Computed values

[DD-r²SCAN] monoclinic HfO2 (P21/c), C on O's site next to La on Hf's site, in its lowest form at each charge (remark: the supercell may bias an open shell's anisotropy; not checked against measurements): lowest eigenvalue of the elastic dipole tensor in charge state 0 (positive for lattice expansion) = 16.7 eV, intermediate eigenvalue of the elastic dipole tensor in charge state 0 (positive for lattice expansion) = 24.5 eV, largest principal value of the elastic dipole tensor in charge state 0 (positive for lattice expansion) = 33.5 eV
[hybrid DFT (HSE06)] α-Al2O3 (R-3c), Y on Al's site next to Y on Al's site, in its lowest form at each charge (remark: not checked against measurements): lowest eigenvalue of the elastic dipole tensor in charge state 0 (positive for lattice expansion) = 26.4 eV, intermediate eigenvalue of the elastic dipole tensor in charge state 0 (positive for lattice expansion) = 48.1 eV, largest principal value of the elastic dipole tensor in charge state 0 (positive for lattice expansion) = 50.1 eV
[DD-r²SCAN] alpha-quartz O2Si, Ga-Ga pair (Ga_Si–Ga_Si), ground-state structure at each charge state q (remark: the pair may not be bound; not checked against measurements): lowest principal value of the elastic dipole tensor for q = -2, E_F = E_VBM (positive = expansive) = 1.5 eV, P_2 (principal elastic dipole components ordered P_1 ≤ P_2 ≤ P_3, positive = expansive), q = -2, E_F = E_VBM = 3.4 eV, largest principal value of the elastic dipole tensor in charge state -2 with the Fermi level at the VBM (positive for lattice expansion) = 6.5 eV
[DD-r²SCAN] 4H-SiC (P63mc), Cl on C's site next to Ga on Si's site, in its lowest form at each charge (remark: not checked against measurements): lowest principal value of the elastic dipole tensor for q = +2, E_F = E_VBM (positive = expansive) = 13.5 eV, P_2 (principal elastic dipole components ordered P_1 ≤ P_2 ≤ P_3, positive = expansive), q = +2, E_F = E_VBM = 21.0 eV, largest principal value of the elastic dipole tensor in charge state +2 with the Fermi level at the VBM (positive for lattice expansion) = 24.1 eV
[hybrid DFT (HSE06)] HfO4Zr (Pc, no. 7), La-N pair (La_Zr–N_O), ordered alloy, lowest-energy configuration for each charge state (remark: not checked against measurements): lowest principal value of the elastic dipole tensor for q = +2, E_F = E_VBM (positive = expansive) = 18.2 eV, P_2 (principal elastic dipole components ordered P_1 ≤ P_2 ≤ P_3, positive = expansive), q = +2, E_F = E_VBM = 24.4 eV, largest principal value of the elastic dipole tensor in charge state +2 with the Fermi level at the VBM (positive for lattice expansion) = 32.1 eV
[HSEsol] GaN, Cd-S pair (Cd_Ga–S_N), ground-state structure at each charge state q (remark: not checked against measurements): lowest principal value of the elastic dipole tensor for q = +1, E_F = E_VBM (positive = expansive) = 23.0 eV, P_2 (principal elastic dipole components ordered P_1 ≤ P_2 ≤ P_3, positive = expansive), q = +1, E_F = E_VBM = 25.0 eV, largest principal value of the elastic dipole tensor in charge state +1 with the Fermi level at the VBM (positive for lattice expansion) = 28.2 eV
[DFT (r2SCAN)] diamond cubic Si (Fd-3m), N on Si's site next to Se on Si's site, in its lowest form at each charge: lowest eigenvalue of the elastic dipole tensor in charge state 0 (positive for lattice expansion) = -16.8 eV, intermediate eigenvalue of the elastic dipole tensor in charge state 0 (positive for lattice expansion) = -16.8 eV, largest principal value of the elastic dipole tensor in charge state 0 (positive for lattice expansion) = 1.5 eV
[DFT (r2SCAN)] rhombohedral AlLaO3 (R-3c, no. 167), Cl-vacancy pair (Cl_O–Va_O), lowest-energy state along the hop path (remark: rough, as the host's stress is far from linear; the pair may not be bound; a rival form or path lies close; not checked against measurements): lowest principal value of the elastic dipole tensor for q = +3, E_F = E_VBM (positive = expansive) = 16.8 eV, P_2 (principal elastic dipole components ordered P_1 ≤ P_2 ≤ P_3, positive = expansive), q = +3, E_F = E_VBM = 18.4 eV, largest principal value of the elastic dipole tensor in charge state +3 with the Fermi level at the VBM (positive for lattice expansion) = 27.1 eV